Calculations on Gd2MgGe2 [P4/mbm] with DFT-r2SCAN yield a net moment of 0.00 μB per atom. With DFT-r2SCAN, we obtain for MgAgGa [Pmma] a field gradient Vzz (Mg) of 0.33 ×10²¹ V/m², a field gradient's asymmetry (Mg) of 0.99, a quadrupole coupling size (Mg) of 1.59 MHz, a highest NQR line (Mg) of 0.422 MHz, a field gradient Vzz (Ag) of 5.58 ×10²¹ V/m² and a field gradient's asymmetry (Ag) of 0.14. With DFT-r2SCAN, we obtain for Ca4CuIn3 [P4/mmm] a states at the Fermi level of 0.51 per eV per atom. With DFT-r2SCAN, we obtain for U3Fe2Si7 [Cmmm] a bulk modulus of 128 GPa.